First-principles data

[LAK] LuB2C in Pbam, No. 55, r2SCAN structure, axes c < a < b: ρ₀λ product along a (constant mean free path approximation) = 20.5 ×10⁻¹⁶ Ω m², b-axis ρ₀λ figure of merit in the constant-mean-free-path approximation = 28.2 ×10⁻¹⁶ Ω m², (ρ₀λ)_c, constant mean free path = 12.9 ×10⁻¹⁶ Ω m², ρλ product (constant mean free path, from the direction-averaged conductivity) = 18.6 ×10⁻¹⁶ Ω m²